Calculated properties

amorphous InGaZnO4 quenched at 3 K/ps, O atom (bonded to 1 In, 1 Ga and 1 Zn; 3.44 Å from the defect) at interstitial H (charge +1; as a hydroxyl; nearest metals Zn at 2.4 Å, Zn at 2.5 Å, In at 2.6 Å, Ga at 2.9 Å and In at 3.0 Å) by r²SCAN (remark: not checked against measurements; a learned potential made the glass; includes a lasting rearrangement of the glass; without the cell's charged background, about 0.2 eV higher per unit of positive charge; with the core hole its sign may differ) => initial-state contribution to the O 1s binding energy shift from the average over O atoms in the defect-free film -0.23 eV, initial-state O 1s core-level binding energy shift relative to the same atom in the defect-free structure 0.06 eV